| formula | symmetry | case | method | remark | E_form [eV] |
|---|---|---|---|---|---|
| TaW6Mo | No. 166 | neutral missing molybdenum atom, 32-atom cell, from the pure elements | PET-OMat-S (machine-learned potential) | - | 3.74 |
| Al4PAs3 | Amm2 | neutral Al vacancy (next to 2 As and 2 P), 32-atom cell, from the pure elements | PBE+D3(BJ) | doubtful: it includes the strain energy of another functional's geometry | 4.58 |
| Si2COS | No. 9 | neutral missing oxygen atom, 30-atom cell, from the pure elements | LDA | doubtful: it includes the strain energy of another functional's geometry | 5.43 |
| NbW2GeSi5 | No. 8 | neutral missing silicon atom (site 5 of 5), 27-atom cell, from the pure elements | TPSS | doubtful: it includes the strain energy of another functional's geometry | 3.36 |
| Al2CS | Cm | neutral Al vacancy (3-fold site), under -1.6% of biaxial strain in the (11-20) plane (on the ordered crystal's own axes), 32-atom cell, from the pure elements | LDA | doubtful: it includes the strain energy of another functional's geometry | 6.35 |
| Ti2N2O | No. 36 | neutral native nitrogen interstitial, 30-atom cell, from the pure elements | SevenNet-l3i5 (machine-learned potential) | - | 1.96 |
| PdNiSi | No. 157 | neutral missing silicon atom (next to 6 Ni and 3 Pd), 27-atom cell, from the pure elements | PBE | - | 3.32 |
| HfZr3N4 | No. 44 | neutral missing zirconium atom (site 1 of 2), 32-atom cell, from the pure elements | r2SCAN+SOC | doubtful: it includes the strain energy of another functional's geometry | 4.21 |
| Ta4Co2N | No. 227 | neutral missing cobalt atom, 28-atom cell, from the pure elements | r2SCAN | doubtful: it includes the strain energy of another functional's geometry | 2.03 |
| Se | No. 152 | neutral single vacancy, 27-atom cell, from the pure elements | SevenNet-l3i5+D3(BJ) (machine-learned potential) | - | 0.87 |
| HfTaNbC3 | P3m1 | neutral Ta-on-Hf antisite, 24-atom cell, from the pure elements | PBEsol | - | 0.76 |
| SnGeSi6 | No. 111 | neutral tin on the silicon site (next to 1 Ge, 2 Si and 1 Sn), 32-atom cell, from the pure elements | PBE | - | 0.38 |
| ScLiSn | No. 216 | neutral missing scandium atom, 24-atom cell, from the pure elements | PBE | - | 0.68 |
| In2Ga2Se3Te | P3m1 | neutral Te vacancy, 32-atom cell, from the pure elements | PBE+D3(BJ) | doubtful | 1.06 |
| TiSn3S6Se2 | No. 8 | neutral sulfur on the tin site (next to 5 S and 1 Se), 24-atom cell, from the pure elements | PBE | - | 2.42 |
| Sr2H2ClBr | No. 99 | neutral bromine on the chlorine site, 24-atom cell, from the pure elements | PBEsol | - | 0.38 |